Simulation summary

| compound | case | method | remark | C_Q (e²qQ/h) of ¹⁷O [MHz] | asymmetry parameter of the nuclear quadrupole interaction |
|---|---|---|---|---|---|
| amorphous InGaZnO4 | O atom (bonded to 2 In and 1 Ga at 1.85 to 2.19 Å) (the lower in coupling of 2 such), undefected host, quenched structure no. 1 | r2SCAN meta-GGA | such values missed their lab check; a learned potential made the glass | 4.11 | 0.70 |